Simulation summary

| Formula | Space group | Theory | Remark | ΔE relative to Cmc21 [meV/atom] |
|---|---|---|---|---|
| Bi1 Pd1 | Pm3̄m, #221 | PET-MAD-S 1.6 (machine-learned potential) | - | 84.95 |
| stannous oxide | P6₃mc, #186 | SevenNet-0 (machine-learned potential) | doubtful: it includes the strain energy of another functional's geometry | 295.4 |